Calculated properties

Compound; Case; Method; Remark; Work function shift relative to the uncoated surface, from the vacuum potential step in the absence of band bending [eV]
bare rutile SnO2(110); ordered monolayer of the amine C18H39N (R-NH2 → RNH2*, R = octadecyl), molecular coverage 3.11 nm⁻², 2 per periodic cell; rev-vdW-DF2; "this kind of calculation missed its lab check; sensitive to the slab's thickness; such changes were mostly too negative"; -2.42